Crystal; System; Theory; Remark; Result
interstitial H near the interface of Al2O3 on As-terminated In0.5Ga0.5As(001); 0.3 Å into the amorphous Al2O3 from interface 2, the lower As-terminated (001) face of In0.5Ga0.5As against Al2O3, bonded to 1 O at charge +1, bonded to 2 Al at charge -1; TASK; "one site in one model; includes a wider rearrangement of the stack; the H stays a proton, with its electrons on the stack's own atoms; its depth differs with its charge; the same calculation in HSE06 missed its lab check"; U_eff (q = 0) -1.13 eV
interstitial H near the interfaces of SiO2 on 4H-SiC(0001) and (000-1); 1.6 Å into the amorphous SiO2 from interface 1, the Si face, (0001), of 4H-SiC against SiO2, bonded to 1 O at charge +1, bonded to 1 Si at charge -1; r2SCAN; "one site in one model; the H stays a proton, with its electrons on the stack's own atoms; its depth differs with its charge; the same calculation in HSE06 missed its lab check"; U_eff (q = 0) -1.51 eV
self-trapped-hole peroxide center with net charge +2 in amorphous In-Zn mixed oxide ([In]:[Zn] = 5:1); on atoms within a few Å of an O site at the top of the valence band, originally bonded to Zn at 1.97 Å, Zn at 1.99 Å, In at 2.11 Å, In at 2.28 Å; HISS; "a learned potential made the glass; not checked against measurements, and a related check on crystals missed; a single hole may be bound too weakly; one site in one model"; effective electron correlation energy (U) -0.99 eV
Si_3≡Si• near SiO2 on Si0.75Ge0.25(001) strained to the Si lattice; in the Si0.75Ge0.25, 0.8 Å away from interface 2; TASK; "one site in one model; the same calculation in HSE06 failed its lab check on Si and SiC"; U_eff (q = 0) 1.11 eV
N on O's site in amorphous InGaZnO4 of low density (5.24 g/cm³); at an O site originally bonded to Zn at 2.00 Å, In at 2.04 Å, In at 2.05 Å; r2SCAN; "a learned potential made the glass; not checked against measurements, and a related check on crystals missed; a single hole may be bound too weakly; one site in one model"; effective electron correlation energy (U) 0.04 eV
interstitial H atom in the vicinity of the a-HfO2/a-InGa3Zn2O8 interface; distance to interface 2 = 6.0 Å, in a-HfO2, CN(O) = 1 at q = +1, CN(Hf) = 2 at q = -1; TASK; "one site in one model; not converged with the cell's size; the same calculation in HSE06 missed its lab check"; U_eff (q = 0) -4.20 eV
N dopant at the O site of amorphous Ga-Zn-O with cation ratio Ga:Zn = 1:1; O site, d(Ga–O) = 1.83, 1.84 Å and d(Zn–O) = 1.98 Å in the defect-free cell; HISS; "a learned potential made the glass; not checked against measurements, and a related check on crystals missed; a single hole may be bound too weakly; one site in one model"; effective electron correlation energy (U) 1.72 eV
peroxide O-O bond arising from self-trapping of holes (net charge +2) in amorphous In-Ga-Zn-O with [In]:[Ga]:[Zn] = 4:1:1; on atoms within a few Å of an O site at the VBM, initially bonded to Zn (1.91 Å), Zn (1.91 Å) and In (2.12 Å); HSE06; "a learned potential made the glass; not checked against measurements, and a related check on crystals missed; a single hole may be bound too weakly; one site in one model"; effective electron correlation energy (U) -0.61 eV
molecule of O2 occupying an interstice in an amorphous oxide of In and Zn in the atomic ratio 1:2; at a site beside a void where it rests at charge 0 as a triplet O2 molecule, with O bonded to In at 2.38 Å, and O bonded to In at 2.57 Å; DD-PBE0; "a learned potential made the glass; not checked against measurements, and a related check on crystals missed; one site in one model"; effective electron correlation energy (U) 0.96 eV
oxygen interstitial (O_i) in amorphous In-Ga oxide with In:Ga = 2:1; peroxide site, distances for charge 0: r(In–O_a) = 2.15, 2.15 Å, r(Ga–O_b) = 1.93 Å, r(In–O_b) = 2.30 Å; HSE06 (relaxed in HSE06); "a learned potential made the glass; not checked against measurements, and a related check on crystals missed; one site in one model"; effective electron correlation energy (U) -1.11 eV
a-In-Ga-Zn-O (In:Ga:Zn = 3:1:1) containing an O_i defect; peroxide site, distances for charge 0: r(In–O_a) = 2.19, 2.25 Å, r(Zn–O_b) = 2.05 Å, r(In–O_b) = 2.23 Å; r2SCAN; "a learned potential made the glass; not checked against measurements, and a related check on crystals missed; a single hole may be bound too weakly; one site in one model; includes a lasting rearrangement of the glass"; effective electron correlation energy (U) -0.51 eV
interstitial O2 in amorphous InGaZnO_x (In:Ga:Zn = 5:1:6); void-adjacent site where it sits as triplet O2 in charge state 0, one O not bonded to any metal, the other bonded to In at 2.60 Å; r2SCAN; "a learned potential made the glass; not checked against measurements, and a related check on crystals missed; one site in one model; in a larger cell the conduction band may take its electrons"; effective electron correlation energy (U) 0.38 eV
single N-for-O substitution in an amorphous oxide with cation composition In:Ga:Zn = 2:2:1; first shell of the O site before the defect is introduced: Ga at 1.84 Å, Zn at 2.02 Å, In at 2.09 Å; HSE06; "a learned potential made the glass; not checked against measurements, and a related check on crystals missed; a single hole may be bound too weakly; one site in one model"; effective electron correlation energy (U) 0.59 eV
near-interfacial V_O in an amorphous HfO2/InGaZn4O7 bilayer, both layers amorphous; 5.5 Å from interface 1 in a-InGaZn4O7, coordinated by 1 In and 3 Zn; HSE06; "one site in one model; a nearby site is lower; a lower state of another sort isn't counted; not converged with the cell's size; a lower structure may be missing; this method missed its lab check"; U_eff (q = +1) -0.62 eV
N on O's site in amorphous In2O3; at an O site originally bonded to In at 2.07 Å, In at 2.08 Å, In at 2.14 Å; HSE06; "a learned potential made the glass; not checked against measurements, and a related check on crystals missed; a single hole may be bound too weakly; one site in one model"; effective electron correlation energy (U) 0.54 eV
interstitial O2 in amorphous InGaZnO_x (In:Ga:Zn = 2:1:2); at a site next to a void, relaxing in charge state 0 to triplet O2 with one O–Zn bond of 2.45 Å and the other O not bonded to any metal; DD-PBE0; "a learned potential made the glass; not checked against measurements, and a related check on crystals missed; one site in one model; includes a lasting rearrangement of the glass"; effective electron correlation energy (U) 0.42 eV